Simulation summary

Q: What does DFT (r2SCAN) give for fluorine diffusion along the CSL heterointerface of Ir(111) and Ta-terminated TaN(0001) in the WC structure (16:13 coincidence cell, rotation angle 13.9°, TaN strained by 2.7% and 2.7%) (remark: this method missed its lab check; an idealized interface; metastable, as the host can rebuild around the defect)?
A: The F_Ir–V_Ir pair migration barrier along [$\bar{1}$01] is 2.82 eV and the F_Ir–V_Ir pair migration barrier along [1$\bar{2}$1] is 2.82 eV.